Calculated properties

reaction Ir(acac)(CO)2* + O* → Ir(CH3C(O)CHC(CH2)O)(CO)2* + OH* on Ir(100), acac: acetylacetonate by rev-vdW-DF2 (remark: this method puts whole depositions too far uphill) → reaction energy relative to isolated adsorbed species, without coadsorbate interactions -0.84 eV
unmodified ruthenium (0001), ordered monolayer of the carboxylic acid C7HF5O2 (R-COOH → RCOO* + ½ H2, R = pentafluorophenyl), 2.65 molecules per nm², 1 per cell by optB88-vdW on rev-vdW-DF2 geometries (remark: not checked against measurements) → ΔE_rxn per molecule (vs uncoated surface + gas, negative if favourable) -1.87 eV
SiO2(01-11) surface in #152, α-quartz structure, 16.7 Å slab, with a stepped cut in a cell of 7.31 × 9.83 Å at 110°, on one of the slab's two faces, for the O atom 1.23 Å below the outermost atom by r2SCAN (remark: the slab may have begun to change phase, so it may depend on the thickness; the clean faces are a reconstruction, which may need heat to form; may depend on the slab's thickness; the indices depend on the axes' setting, which may be turned 180° about c from the usual one) → net Bader charge -1.63 e, closest O-Si contact 1.611 Å
a-In–Ga–Zn–O with cation ratio In:Ga:Zn = 1:2:1, O atom (neighbours Ga at 1.89 Å (which has 4 O), In at 2.23 Å (4 O), In at 2.26 Å (5 O), In at 2.46 Å (5 O); 3.45 Å from the defect) at an O vacancy holding one H (charge 0; as H on metal; the missing O was bonded to 2 In and 1 Ga; nearest metals Ga at 2.0 Å, In at 2.1 Å, In at 2.2 Å, In at 3.2 Å and Zn at 3.3 Å) by HSE06 on r2SCAN geometries (remark: a learned potential made the glass; it may ionize in a larger cell; this form is never the stable one in HSE06) → local s spin magnetization inside the PAW sphere 0.021 electrons, p component of the local spin magnetization in the PAW sphere 0.078 electrons
sp²-bonded amorphous BN with a single Ir interstitial, charge 0, mean over cells by DD-PBE0 on r2SCAN geometries (remark: not checked against measurements; the glass is a bond-switching model; the guest binds to a flaw of the glass in some cells; the glass settles at the lowest site, which raises the barrier; a lower path may be missing) → Em for migration 10 Å away from the lowest-energy site 2.93 eV
Co(CH2CHCH2)(CO)3* → Co(CH2CHCH)(CO)3* + H* on Co/Si-terminated CoSi(100) with 3.8 preadsorbed CO per nm², 1.56 nm² cell by rev-vdW-DF2 (remark: this method missed its lab check on clean surfaces' barriers; the clean surface was searched harder than the layer; the clean surface's value is doubtful; the clean surface's cell may differ in width; it binds differently on the clean surface) → change in transition-state energy from the clean surface, with both energies relative to the gas 0.37 eV
2×1-reconstructed clean Ge(001), neutral Bi atom on Ge's site, 1.28 nm² cell by r2SCAN+rVV10 (remark: this method missed its lab check) → ΔE_seg (L9 → L2), <0 favourable -0.73 eV, ΔE(9→3) between dimer rows, negative when favorable -0.51 eV, energy of the atom in the third layer under a dimer row relative to the ninth layer -0.43 eV, E_seg(9→4), inter-row site, negative = favourable -0.43 eV, E(layer 4, under a dimer row) − E(layer 9) -0.35 eV, segregation energy from layer 9 to layer 6, negative if favorable -0.19 eV
Nb2N in #162, interstitial fluorine (F_{i}) diffusion, in the slowest direction, along [001] by r2SCAN + harmonic transition-state theory (remark: not checked against measurements; the barrier for three-dimensional diffusion is at rougher settings; one hop wasn't confirmed by a DFT saddle, so a barrier may be higher) → log10 of the diffusion coefficient in m²/s at 100 °C -24.2, log10 of the diffusion coefficient in m²/s at 400 °C -16.3, log10 of the diffusion coefficient in m²/s at 800 °C -12.7, apparent activation energy of the diffusion coefficient at 400 °C 1.31 eV, common logarithm of the diffusion frequency factor D₀ in m²/s at 400 °C -6.5
bare monoclinic HfO2(-111), Cl atom (bonded to Hf of the surface) of reacted NbCl5 (split into Cl4Nb (on Hf and O) and Cl (on Hf)), coverage 0.76 per nm² by r2SCAN ΔSCF on r2SCAN+rVV10 geometries (remark: its lab check passed, but had no case like this; other products may be lower) → binding energy Eb of the chlorine 2p3/2 level with respect to the vacuum level of the surface without adsorbates (calibrated to one measured line) 202.64 eV
reaction [Ge(C2H4NO2)(OH)5]²⁻ + C2H5NO2 ⇌ [Ge(C2H4NO2)2(OH)4]²⁻ + H2O in aqueous solution, ligand, in any protonation state: glycinate by ωB97M-V/SMD//B3LYP-D4 with no outer waters (remark: not checked against measurements, and ωB97M-V/SMD's mean absolute error on binding constants is 9.3 log units) → log K value for the reaction at 25 °C 1.8, standard reaction free energy ΔG° at 25 °C -10.4 kJ mol⁻¹
HfSSe/SnS2 heterobilayer (top/bottom) in AbC/AcB stacking, upper layer Se-Hf-S bottom to top, sites lettered from the bottom, anions in capitals, strained to a common lattice by HSE06 on r2SCAN+rVV10 geometries (remark: not checked against measurements) → vacuum-aligned VBM at Γ (upper-side vacuum) -6.294 eV, projected weight of the highest-energy valence band state on layer 1 from the bottom 0.00 %, projected weight of the highest-energy valence band state on layer 2 from the bottom 100 %, vacuum-aligned CBM at M (top-side vacuum reference) -4.963 eV, layer 1 contribution to the CBM (layers counted from the bottom) 50 %, layer 2 contribution to the CBM (layers counted from the bottom) 50 %
amorphous ternary oxide containing gallium and zinc in a mole ratio of 1 to 2, O atom (neighbours Ga at 1.89 Å (which has 4 O), Zn at 1.91 Å (3 O), Zn at 2.08 Å (4 O), Zn at 2.11 Å (4 O); 2.95 Å from the defect) at an O vacancy holding one H (charge +1; as H on metal; the missing O was bonded to 1 Ga and 2 Zn; nearest metals Ga at 1.8 Å, Zn at 1.9 Å, Zn at 2.6 Å, Zn at 3.4 Å and Ga at 3.4 Å) by HSE06 on r2SCAN geometries (remark: such values missed their lab check; a learned potential made the glass) → ¹⁷O quadrupolar coupling constant C_Q 2.20 MHz, EFG tensor asymmetry 0.84
surface reaction Rh(acac)(CO)* → Rh(acac)* + CO* at the Rh(100) surface, acac: acetylacetonate by optB88-vdW//rev-vdW-DF2 (remark: this method puts whole depositions too far uphill) → reaction energy relative to isolated adsorbed species, without coadsorbate interactions 0.17 eV
a-Si3N4 with 4.3 NH2/nm² and 4.3 NH/nm², etch step (*N)Si(OH)3 + H2O(g) → *NH + Si(OH)4(g) (H2O breaking the last Si-N back bond, with a neighbouring group of the surface as the proton's relay; once the site has reacted with 2 H2O), at the Si that starts bonded to O at 1.62, O at 1.64, O at 1.64 and N at 1.75 Å, whose 1.75 Å bond breaks, 1.16 nm² cell by RPBE//r2SCAN+rVV10 (remark: r2SCAN+rVV10 missed its lab check on barriers; its edge-sharing tetrahedra may be unusually reactive; one patch of a glass that a learned potential made; one site of one small amorphous model; the surface is metastable, as it has a lower form) → Ea (from the adsorbed state) 1.23 eV, TS energy relative to isolated reactants 1.02 eV, activation energy of the reverse reaction starting from the adsorbed products 1.69 eV, maximum energy increase from any state to any later state along the reaction path, counting desorption 1.23 eV
an N vacancy near the interface of Si3N4 on GaN(1-100), 0.5 Å into the GaN from interface 2, at a site bonded to 3 Ga + 1 Si by HISS (remark: one site in one model; one charge is only metastable; the same calculation in HSE06 missed its lab check) → Fermi level position above the GaN VBM where the stable charge state changes between -1 and -2 4.79 eV, Fermi level position above the GaN VBM where the stable charge state changes between -1 and -3 4.68 eV, Fermi level position above the GaN VBM where the stable charge state changes between -2 and -3 4.56 eV
reaction Ni(CH2CHCH2)(Cp)* → Ni(Cp)* + CH2CHCH2* on Al-terminated Ni2Al3(10-11) by rev-vdW-DF2 (remark: this method puts whole depositions too far uphill) → reaction energy relative to isolated adsorbed species, without coadsorbate interactions -3.51 eV
interstitial hydrogen in amorphous indium silicon oxide (In:Si = 14:1), 152-atom sample no. 1, Fermi level at the conduction band minimum, against ½H2 by HISS (remark: a learned potential made the glass; the activation energy is too high, to judge by measurements on In-Ga-Zn oxides) → ΔEf(min) + ΔEm(long-range) for charge state +1 0.23 eV
wurtzite GaN in P63mc, Al on Ga's site next to a vacancy of Ga, net spin 2 μB at charge +1 and 3 μB at charge 0, in a metastable form at charge +1 by HISS (remark: may be a broken-symmetry spin state; the spin is unsure; such values missed their lab check) → E_rel (q = +1, from the q = 0 geometry) 0.73 eV, Huang–Rhys factor on the q = +1 potential energy surface, starting from the q = 0 structure 16, effective phonon energy ħΩ in charge state +1, along the +1/0 configuration coordinate 40 meV, E_rel (q = 0, from the q = +1 geometry) 0.59 eV, Huang–Rhys factor on the q = 0 potential energy surface, starting from the q = +1 structure 13, effective phonon energy ħΩ in charge state 0, along the +1/0 configuration coordinate 40 meV
a-In2O3, In atom (with a share of the trapped electrons; neighbours O at 2.08, 2.13, 2.17 and 2.59 Å; nearest metal In at 2.89 Å; 1.43 Å from the defect) at an O vacancy with one H 3.3 Å away (charge -1; as H on metal; the missing O was bonded to 3 In; the metals nearest to the vacant site are In at 1.4 Å, In at 1.9 Å, In at 2.3 Å, In at 3.1 Å and In at 3.8 Å) by HSE06 ΔSCF on r2SCAN geometries (remark: not checked against measurements; a learned potential made the glass; metals trap two of the electrons, and in HSE06 such forms are almost never as stable as charge +1; without the cell's charged background, about 0.2 eV higher per unit of positive charge) → In 3d XPS binding energy shift vs. the mean over In atoms in the defect-free film -0.08 eV
4H-SiC in P63mc, Al on Si's site next to interstitial F, 4H polytype, charge -1, spin 1/2, on the hexagonal site of Si, about C1 symmetry, nucleus: C with 3 Si at 1.85 to 1.87 Å and 1 Al at 1.94 Å, 3.4 Å from the atom with the most spin by r2SCAN on HSE06 geometries (remark: this charge is never the stable one; in a test radical the isotropic part was over 25% off the all-electron value) → isotropic ¹³C hyperfine coupling constant 13.2 MHz, dipolar part of the ¹³C hyperfine interaction, (A∥ − A_iso)/2 4.06 MHz
amorphous ternary oxide containing indium and zinc in a mole ratio of 1 to 3, Zn atom (bonded to 4 O; 3.80 Å from the defect) at interstitial H (charge +1; as a hydroxyl; nearest metals Zn at 2.3 Å, Zn at 2.4 Å, Zn at 2.5 Å, Zn at 2.8 Å and In at 3.3 Å) by HSE06 on r2SCAN geometries (remark: such values missed their lab check; a learned potential made the glass; includes a lasting rearrangement of the glass; the sign means little, as η is near 1) → ⁶⁷Zn NMR quadrupolar coupling parameter C_Q 25.1 MHz
unmodified cobalt (0001), ordered monolayer of the alkyne C12H5F17 (R-C≡CH → RCC* + ½ H2, R = 1H,1H,2H,2H-perfluorodecyl), 3.81 molecules per nm², 2 per cell by rev-vdW-DF2 → count of tail torsion angles in the gauche state 0 per cell, mean count of surface attachment bonds 6 per molecule, mean d(C_mol–Co_surf) 2.00 Å
Tl-substituted 4H-SiC (P63mc, 6.25% of Si atoms replaced, dopant density 3.0×10²¹ cm⁻³), periodic array of neutral dopants, site beside 4 C (hexagonal), at the undoped r2SCAN lattice, site symmetry 3m, no spin-orbit coupling by HSE06 on r2SCAN geometries (remark: not checked against measurements; another form is close in energy, and other methods may prefer it; the valence band edge is ill-defined) → calculated mean energy of the majority-spin in-gap impurity band above the valence band maximum 0.21 eV, calculated E_min − E_VBM for the majority-spin impurity band in the gap -0.47 eV, calculated in-gap IB maximum, E_max − Ev (majority spin) 0.55 eV, degree of filling of the spin-majority impurity band in the forbidden gap 94 %, percentage thallium character of the dopant-induced in-gap band in the majority spin channel 19 %, contribution of the atoms neighboring Tl to the majority-spin in-gap impurity band 50 %
a-In–Ga–Zn–O with cation ratio In:Ga:Zn = 2:1:1, In atom (bonded to 5 O; 2.69 Å from the defect) at interstitial H (charge -1; as a hydroxyl; nearest metals Zn at 2.6 Å, In at 2.7 Å, In at 3.0 Å, In at 3.1 Å and In at 3.1 Å) by r2SCAN (remark: such values missed their lab check, which had only other elements; a learned potential made the glass; metals trap two of the electrons, and in HSE06 such forms are almost never as stable as charge +1; includes a lasting rearrangement of the glass; the sign means little, as η is near 1) → C_Q (e²qQ/h) of ¹¹⁵In -206 MHz, EFG tensor asymmetry 0.91
pristine (10-10) surface of wurtzite ZnO, ordered monolayer of the amine C12H27N (R-NH2 → RNH2*, R = dodecyl), 3.98 molecules per nm², 2 per cell by optB88-vdW on rev-vdW-DF2 geometries (remark: this kind of calculation missed its lab check; such changes were mostly too negative) → change in work function after coating, taken as the vacuum-level step with band bending neglected -2.46 eV
the reaction 1.362 W(s) + HCHO(g) → 0.02128 W17O47(s) + WC(s) + H2(g) by RPBE//rev-vdW-DF2 (remark: not checked against measurements) → ΔEel for the reaction -1.68 eV, free energy change of the reaction at 200 °C, 1 bar of each gas -1.52 eV, free energy change of the reaction at 300 °C, 1 bar of each gas -1.45 eV, free energy change of the reaction at 400 °C, 1 bar of each gas -1.39 eV
luzonite Ga3AlAs4 in #215, boron interstitial, an ordered alloy by r2SCAN with HSE06 band edges (remark: a lower state may be missing) → highest stable charge state 1 e, minimum stable charge state -1 e
α-Al2O3, molybdenum at the aluminum position, net spin 3 μB at charge 0 and 2 μB at charge -1 by HISS (remark: this method missed its lab check) → (0/−) CTL above the VBM 7.35 eV, (0/−) CTL below the CBM 2.10 eV
rutile SnO2, carbon at the oxygen position, net spin 0 μB at charge +4 and 1 μB at charge +3, in a metastable form at charge +3 by r2SCAN (remark: it has rearranged away from the named sites; one charge is never the lowest (negative U); the same atoms are lower as another defect; from an extrapolated curve; such values missed their lab check) → E_rel (q = +3, from the q = +4 geometry) 0.56 eV, Huang–Rhys factor on the q = +3 potential energy surface, starting from the q = +4 structure 23
MgZn7Se8 in #216, carbon at the magnesium position, an ordered alloy by HSE06 (remark: a further charge may be stable) → highest stable charge state 2 e, minimum stable charge state 0.00 e
Sb_Ta in a-Ta40W35Si25, mean over sites by r2SCAN (remark: not checked against measurements; a learned potential made the glass; only 1 site gave a value; sites were chosen for an easy hop of the host's atom) → binding energy to a neighboring Ta vacancy (positive = attractive) 0.67 eV, jump barrier into an adjacent tantalum vacancy 0.09 eV, Q − Q_self for the vacancy hop, with Ta as the self-diffusing atom (barrier difference less binding) -1.05 eV
reaction RhCl(CO)2* → Rh(CO)2* + Cl* on Si-terminated MnP-type RhSi(011) (axes b < a < c) precovered with 3.8 N(CH3)2 per nm², 1.58 nm² cell by harmonic transition-state theory on optB88-vdW//rev-vdW-DF2 (remark: the same calculation in rev-vdW-DF2 missed its lab check on clean surfaces' barriers; the saddle has no imaginary mode on a rigid slab; may be too fast, as any rise to the separated fragments isn't counted) → base-10 logarithm of the forward reaction rate constant in s⁻¹ at 200 °C 10.2, base-10 logarithm of the forward reaction rate constant in s⁻¹ at 300 °C 10.7, base-10 logarithm of the forward reaction rate constant in s⁻¹ at 400 °C 11.1, log10 of the reactive sticking coefficient at 300 °C, neglecting site blocking by the layer 0.0